[r²SCAN] Sc4RuPt3 (I4/mmm): elastic constant (C11) = 220 GPa, elastic constant (C12) = 106 GPa, elastic constant (C13) = 129 GPa, elastic constant (C33) = 201 GPa, elastic constant (C44) = 61.2 GPa, elastic constant (C66) = 53.5 GPa
[r²SCAN] Ta2CP (P63/mmc): elastic constant (C11) = 405 GPa, elastic constant (C12) = 129 GPa, elastic constant (C13) = 191 GPa, elastic constant (C33) = 450 GPa, elastic constant (C44) = 210 GPa
[r²SCAN] Nb2O3 (C2/c): elastic constant (C46) = 20.8 GPa
[r²SCAN] Pd16Se7 (I-43m): elastic constant (C11) = 169 GPa, elastic constant (C12) = 107 GPa, elastic constant (C44) = 26.3 GPa
[r²SCAN] AgTa(PO4)2 (C2/m) (remark: elastically unstable): elastic constant (C11) = 104 GPa, elastic constant (C12) = 54.1 GPa, elastic constant (C13) = 26.7 GPa, elastic constant (C22) = 170 GPa, elastic constant (C23) = 26.7 GPa, elastic constant (C33) = 41.0 GPa
[r²SCAN] VNi4P16 (C2/c): elastic constant (C46) = -4.5 GPa
[r²SCAN] La2Pd2SbP (P-6m2): elastic constant (C11) = 161 GPa, elastic constant (C12) = 94.8 GPa, elastic constant (C13) = 61.0 GPa, elastic constant (C33) = 112 GPa, elastic constant (C44) = 34.1 GPa
[r²SCAN] Mn5Pd4Au (P4/mmm): elastic constant (C11) = 209 GPa, elastic constant (C12) = 67.7 GPa, elastic constant (C13) = 121 GPa, elastic constant (C33) = 205 GPa, elastic constant (C44) = 94.9 GPa, elastic constant (C66) = 53.4 GPa
[r²SCAN] Cu3Mo2O8(OH)2 (P-1): elastic constant (C24) = -2.3 GPa, elastic constant (C25) = -7.8 GPa, elastic constant (C26) = -2.7 GPa, elastic constant (C34) = 2.0 GPa, elastic constant (C35) = -6.2 GPa, elastic constant (C36) = -2.1 GPa
[r²SCAN] Zr2VNi4As4 (Pm): elastic constant (C11) = 215 GPa, elastic constant (C12) = 90.9 GPa, elastic constant (C13) = 88.0 GPa, elastic constant (C22) = 222 GPa, elastic constant (C23) = 98.7 GPa, elastic constant (C33) = 260 GPa
[r²SCAN] LaY4Se5 (C2/m): elastic constant (C46) = -25.9 GPa
[r²SCAN] Sc3Zn4Ga2 (C2/m): elastic constant (C44) = 72.0 GPa, elastic constant (C55) = 54.4 GPa, elastic constant (C66) = 73.3 GPa, elastic constant (C15) = -19.0 GPa, elastic constant (C25) = 2.5 GPa, elastic constant (C35) = -17.7 GPa